Computed values

According to r2SCAN+rVV10, Ir(100) + 13.6 S/nm² (adsorbed on the bare surface) (surface unit cell of 1.18 nm²) (remark: a rebuilt layer, which a real surface needn't reach) has a Q_Bader (mean) of added S bound to 3 Ir of -0.28 e and a d_S-Ir (avg.), added S bound to 3 Ir of 2.327 Å.
At the r2SCAN+rVV10 level, initially bare Cu(111), after adsorbing 18.2 Br per nm² (0.66 nm² cell) (remark: a lower structure may exist; a rebuilt layer, which a real surface needn't reach) shows a Q_Bader (mean) of added Br bound to 3 Cu of -0.44 e and a d_Br-Cu (avg.), added Br bound to 3 Cu of 2.462 Å.
According to r2SCAN+rVV10, the rearranged F,NH-containing a-Si3N4 surface after adsorption of 5.2 HF molecules per nm² (surface unit cell of 1.16 nm²) (remark: a rebuilt layer, which a real surface needn't reach; one patch of a glass that a learned potential made) has a Q_Bader (mean) of added F bound to 1 Si of -0.87 e and a d_F-Si (avg.), added F bound to 1 Si of 1.620 Å.
At the r2SCAN+rVV10 level, silicon (110), monolayer hydrogen-terminated (one H per top Si atom), after 9.6 H per nm² are replaced by iodine (surface unit cell of 1.25 nm²) (remark: a rebuilt layer, which a real surface needn't reach) shows a Q_Bader (mean) of added I bound to 1 Si of -0.51 e and a d_I-Si (avg.), added I bound to 1 Si of 2.458 Å.
At the r2SCAN+rVV10 level, GaN (10-10) slab with every top Ga bonded to one NH2 and every top N to one H, after swapping 1.0 NH2/nm² for F (surface unit cell of 0.99 nm²) shows a Q_Bader (mean) of added F bound to 1 Ga of -0.78 e and a d_F-Ga (avg.), added F bound to 1 Ga of 1.809 Å.
At the r2SCAN+rVV10 level, initially bare bixbyite Y2O3(111), after replacing 1.5 O per nm² by 2 Br each (1.94 nm² cell) shows a Q_Bader (mean) of added Br bound to 3 Y of -0.76 e and a d_Br-Y (avg.), added Br bound to 3 Y of 2.984 Å.
At the r2SCAN+rVV10 level, the (001) surface of anatase TiO2, initially clean, following adsorption of 0.8 HBr nm⁻² (surface unit cell of 1.28 nm²) (remark: a rebuilt layer, which a real surface needn't reach; the starting surface has a lower form) shows a Q_Bader (mean) of added H bound to 1 O of 0.61 e and a d_H-O (avg.), added H bound to 1 O of 0.965 Å.
According to r2SCAN+rVV10, the surface formed by adsorbing HCl on bare rutile GeO2(110) at an areal density of 1.9 nm⁻² (surface unit cell of 1.07 nm²) (remark: sensitive to the slab's thickness) has a Q_Bader (mean) of added H bound to 1 O of 0.64 e and a d_H-O (avg.), added H bound to 1 O of 0.980 Å.